According to DD-r²SCANH, Sr2Sc2O5 (P4/mmm, tetragonal) ((100) biaxial strain, ε = -0.75%) has a calculated band gap of 4.5 eV.
According to r²SCAN, Sc4IrAu2Zn (R-3m) (on the lattice of Sc4IrCu2Zn) has a mean NN distance of 2.763 Å and an Au-site bond length averaged over the 14 nearest neighbours of 3.011 Å.
According to PBEsol, Ta5Fe (Cmmm, orthorhombic) (ferromagnetic order) has a volume of 16 Å³/atom.
At the PET-OMAD-S+D3(BJ) (machine-learned potential) level, CsRbK2Sr4Bi4 (I4mm) (+0.8% biaxial strain in the (001) plane) shows a volume of 43 Å³/atom.
At the LDA level, La3B2C2N2 (C2/m, monoclinic) (remark: doubtful: it includes the strain energy of another functional's geometry) shows an E_f of -0.8 eV atom⁻¹.
According to AM05, Ta6Pt7 (R-3m, rhombohedral) has an electronic DOS in a window of about ±0.4 eV centered on the Fermi energy of 0.775 states/eV per atom.
According to HSE06, Cd3Zn3Se5Te (P3m1, trigonal) (remark: doubtful: two programs disagree under PBEsol) has a hole effective mass (harmonic mean over directions) of 0.335 m₀.
According to HSE06, Pb3SnSeTe2S (Fmm2) has a mass per unit volume of 7.386 g/cm³, a mean NN distance of 2.945 Å, an a of 8.824 Å, a b-axis lattice constant of 12.54 Å and a cell length c of 17.98 Å.
At the PBEsol level, Al5PSb4 (I-4) (at 3 GPa) (remark: doubtful) shows a CBM effective mass of 0.31 m₀.
At the r²SCAN+rVV10 level, HfPt2S6 (C2/m, monoclinic) shows a CBM effective mass of 0.88 m₀.
According to r²SCAN, Co3Ni2AgSb6 (R-3, rhombohedral) has a calculated band gap of 0.0 eV.
At the PET-OMat-S (machine-learned potential) level, C15 TiCo2 (Fd-3m, cubic) shows a polycrystalline shear modulus in the Voigt-Reuss-Hill approximation of 93.28 GPa, a modulus of elasticity (Hill average) of 236.2 GPa, a C11 of 269.1 GPa, a C12 of 118.3 GPa, a C44 of 107.5 GPa and a Poisson's ratio (Voigt–Reuss–Hill average) of 0.266.
According to HSE06+D3, Mg2Ga2S5 (P-3m1, trigonal) ((0001) biaxial strain, ε = -1%) has a calculated direct band gap of 2.559 eV, a ΔE vs. the undeformed cell of 2.104 meV per atom and a ⟨σ_∥⟩ (tension positive) of -1.568 GPa.
At the PBEsol level, Sr3BiO6 (R-3, rhombohedral) (uniaxial [0001] strain of +1%) shows a volume of 16 Å³/atom.
According to HISS, Hf2MnCo3 (P63/mmc) (remark: not the ground state) has a calculated band gap of 0.0 eV.
According to PBEsol, TaMn2Ga (P4/mmm, tetragonal) (+3.6% (001) biaxial strain, out-of-plane dimension fixed) (remark: doubtful) has an orbital magnetic moment of the most magnetic element of 0.045 Bohr magnetons.
According to r²SCAN+D3(BJ), TiPt2SSe5 (P3m1, trigonal) (+3% (0001) biaxial strain, out-of-plane dimension fixed) has a ΔE vs. the undeformed cell of 22.05 meV per atom and a ⟨σ_∥⟩ (tension positive) of 5.369 GPa.
According to PBEsol, HgZn3Se4 (I-42m) (remark: doubtful) has a total (electronic + ionic) dielectric constant of 14.
At the HSE06 level, NbMo (Cmmm) shows an electronic DOS in a window of about ±0.2 eV centered on the Fermi energy of 0.528 states/eV per atom and an average Fermi velocity of 8.753 10⁵ m/s.
According to SevenNet-0 (machine-learned potential), Zr3TaMo8 (R3m) has a volume of 18 Å³/atom.
At the mBEEF level, Nb3Co3Ge2Si (P-62m, hexagonal) shows an electronic DOS in a window of about ±0.2 eV centered on the Fermi energy of 0.587 states/eV per atom, a spin polarization around the Fermi energy of 18.44 % and a maximum atom-resolved spin moment of 0.579 Bohr magnetons.
At the PET-MAD-S 1.6 (machine-learned potential) level, IrSbS (P2_1/c, monoclinic) shows a polycrystalline shear modulus in the Voigt-Reuss-Hill approximation of 82.26 GPa, a modulus of elasticity (Hill average) of 203.4 GPa, a Poisson's ratio (Voigt–Reuss–Hill average) of 0.236, a polycrystalline longitudinal sound velocity of 4.913 km s⁻¹, a transverse acoustic velocity v_T in polycrystalline form of 2.886 km s⁻¹ and an elastic Debye temperature θ_D of 354.5 K.
At the PBEsol level, TaCu (P4/mmm, tetragonal) shows a calculated band gap of 0.0 eV.
According to r²SCAN, La2Cu2AlInGa4 (Pmm2) (-1.5% biaxial strain in the (100) plane) has an a of 4.336 Å, a b-axis lattice constant of 4.250 Å, a cell length c of 10.56 Å, a mass per unit volume of 7.042 g/cm³, a mean NN distance of 2.587 Å and a minimum distance from Ga to its nearest neighbors of 2.370 Å.